Task: estimate the ωB97M-V//ωB97X-D3(BJ) result for the gas-phase dissociation MoCl4(NCMe)⁺ → MoCl4 + MeCN⁺ (NCMe: acetonitrile) (remark: not checked against measurements).
Answer: E_diss at 0 K 4.45 eV

Q: What does ωB97M-V//ωB97X-D3(BJ) give for the gas-phase dissociation Se(NH2)(NEtMe)⁺ → Se(NEtMe) + NH2⁺ (remark: not checked against measurements; the ion is at best metastable)?
A: The E_diss at 0 K is 6.00 eV.